When substitutional rhodium on the titanium site in titanium disilicide (TiSi₂) (space group No. 70) (with a the shortest axis and c the longest) is calculated with DFT-PBEsol (remark: not checked against measurements), the defect formation energy relative to the lowest-energy Rh site at the Ti-rich limit where a native defect becomes spontaneous is 0.50 eV, the defect formation energy relative to the lowest-energy Rh site at the Si-rich limit where a native defect becomes spontaneous is 0.00 eV and the formation energy above that of the most favorable Rh site, for chemical potentials at the middle of their allowed range is 0.00 eV.
When substitutional rhodium on the nickel site in nickel monosilicide (NiSi) (space group No. 62) is calculated with DFT-PBEsol (remark: not checked against measurements), the defect formation energy relative to the lowest-energy Rh site at the Ni-rich limit where a native defect becomes spontaneous is 0.00 eV, the defect formation energy relative to the lowest-energy Rh site at the Si-rich limit where a native defect becomes spontaneous is 0.00 eV and the formation energy above that of the most favorable Rh site, for chemical potentials at the middle of their allowed range is 0.00 eV.
We ran RPBE on substitutional rhodium on the aluminum site in copper dialuminide (CuAl₂) (space group No. 140) (remark: not checked against measurements) and found that its defect formation energy relative to the lowest-energy Rh site at the Cu-rich limit where a native defect becomes spontaneous is 0.55 eV, its defect formation energy relative to the lowest-energy Rh site at the Al-rich limit where a native defect becomes spontaneous is 1.68 eV and its formation energy above that of the most favorable Rh site, for chemical potentials at the middle of their allowed range is 1.12 eV.